Computed values

Crystal & System & Method & Remark & Result \\
\hline
Cu in place of one Al atom 4.7 Å below the Al-terminated θ-CuAl2(001) surface & - & RPBE on rescaled rev-vdW-DF2 geometries & the same calculation in rev-vdW-DF2 missed its lab check on pure metals & Cu_Al defect formation energy with chemical potentials from solid Cu and solid Al 0.25 eV \\
Cl in place of one Cu atom 2.5 Å below the Cu(110) surface & - & BEEF-vdW on rescaled rev-vdW-DF2 geometries & the same calculation in rev-vdW-DF2 missed its lab check on pure metals & energy to replace one copper atom with chlorine, referred to gaseous HCl less half a molecule of H$_2$ and to solid copper 2.12 eV; segregation energy relative to the equivalent site 3.7 Å below the surface (negative if this site is favored) -0.09 eV \\
As in place of one Mo atom 5.0 Å below the Si-terminated tetragonal MoSi2(112) surface & - & BEEF-vdW on rescaled rev-vdW-DF2 geometries & the same calculation in rev-vdW-DF2 missed its lab check on pure metals & ΔE for host + AsH$_3$(g) → host with As in place of one Mo + 3/2 H$_2$(g) + Mo(s) 4.23 eV \\
Mo in place of one Ti atom 4.0 Å below the Al-terminated Al3Ti(110) surface & - & rev-vdW-DF2 & this method missed its lab check on pure metals & Mo_Ti defect formation energy with chemical potentials from solid Mo and solid Ti 0.16 eV \\
Ru in place of one Mo atom in the top plane of the Mo(100) surface & - & BEEF-vdW on rescaled rev-vdW-DF2 geometries & the same calculation in rev-vdW-DF2 missed its lab check on pure metals & Ru_Mo defect formation energy with chemical potentials from solid Ru and solid Mo -0.49 eV; segregation energy relative to the equivalent site 4.6 Å below the surface (negative if this site is favored) -0.87 eV \\
one hydrogen atom incorporated on the aluminum sublattice of NiAl at 2.1 Å below the Al/Ni-terminated (110) face & H sits at the side of the vacancy, whose formation is included & rev-vdW-DF2 & this method missed its lab check on pure metals & substitution energy (H taken from gaseous ½ H2, Al returned to solid Al) 2.52 eV; segregation energy relative to the equivalent site 4.2 Å below the surface (negative if this site is favored) -0.05 eV \\
N_W in the outermost atomic layer of W(100) & structural relaxation displaces nitrogen from the site & BEEF-vdW on rescaled rev-vdW-DF2 geometries & the same calculation in rev-vdW-DF2 missed its lab check on pure metals; metastable, as the impurity lies over 1 eV lower away from the site & ΔE for host + NH$_3$(g) → host with N in place of one W + 3/2 H$_2$(g) + W(s) -0.11 eV; segregation energy relative to the equivalent site 4.6 Å below the surface (negative if this site is favored) -3.34 eV \\
H substituting for one Si atom in the outermost atomic layer of Si-terminated NiSi$_2$(111) & H sits at the side of the vacancy, whose formation is included & rev-vdW-DF2 & this method missed its lab check on pure metals; metastable, as the impurity lies lower away from the site & substitution energy (H taken from gaseous ½ H2, Si returned to solid Si) 0.92 eV; segregation energy relative to the equivalent site 4.6 Å below the surface (negative if this site is favored) -0.13 eV \\